DFT results

PbBeSSe [Pmm2] / PET-OMat-S (machine-learned potential) / lowest zone-center optical phonon frequency (negative if imaginary): 72.16 cm-1
InGaAlN3 [P3m1] / PET-OMat-S (machine-learned potential) / lowest zone-center optical phonon frequency (negative if imaginary): 93.15 cm-1
TiSi [Cmmm, No. 65], -1.6% biaxial strain in the (010) plane / DFT-PBE / lowest zone-center optical phonon frequency (negative if imaginary): 123.3 cm-1
1T-PtTe₂ / DFT (LDA) / lowest zone-center optical phonon frequency (negative if imaginary): 104.2 cm-1